Compound; Method; Polycrystalline transverse sound velocity [km s⁻¹]; Debye temperature from elastic constants [K]; expt.
gallium antimonide (GaSb); rev-vdW-DF2; 2.291; 243.0; transverse speed of sound = 2.52 km/s, Debye temperature = 265 K